{"formula": "cubic PbAl2SnO6", "sg": "Fm-3m, cubic", "xc": "PET-OMat-S (machine-learned potential)", "min. optical phonon freq. at Γ (imag. as negative) [1/cm]": -304.3}
{"formula": "trigonal ordered Cd0.5Zn0.5Se", "sg": "P3m1, trigonal", "xc": "PET-OMat-S (machine-learned potential)", "min. optical phonon freq. at Γ (imag. as negative) [1/cm]": 42.27}
{"formula": "monoclinic CdGeSi2O7", "sg": "C2, monoclinic", "xc": "SevenNet-0 (machine-learned potential)", "min. optical phonon freq. at Γ (imag. as negative) [1/cm]": 37.20}
{"formula": "trigonal Sc2InN3", "sg": "P-3m1, trigonal", "xc": "DFT (PBEsol)", "min. optical phonon freq. at Γ (imag. as negative) [1/cm]": 119.8, "mean high-frequency relative permittivity": 9.510}
{"formula": "orthorhombic ordered In0.5Al0.5N", "sg": "Pmc2_1, orthorhombic", "case": "+2.4% biaxial strain in the (001) plane", "xc": "PET-OMat-S (machine-learned potential)", "min. optical phonon freq. at Γ (imag. as negative) [1/cm]": 95.64}
{"formula": "orthorhombic LiC", "sg": "Immm, orthorhombic", "case": "+2.4% biaxial strain in the (001) plane", "xc": "DFT (PBEsol)", "min. optical phonon freq. at Γ (imag. as negative) [1/cm]": 287.9, "mean high-frequency relative permittivity": 3.374, "mean long-wavelength refractive index": 1.837}
{"formula": "L12 PdCu3", "sg": "Pm-3m", "case": "+2% biaxial strain in the (111) plane", "xc": "MEAM (force field)", "min. optical phonon freq. at Γ (imag. as negative) [1/cm]": 112.4}
{"formula": "tetragonal Mg2CdZnO4", "sg": "P4/mmm, tetragonal", "case": "-1.5% biaxial strain in the (100) plane, other dimensions held", "xc": "MACE-MPA-0 (machine-learned potential)", "min. optical phonon freq. at Γ (imag. as negative) [1/cm]": 103.7}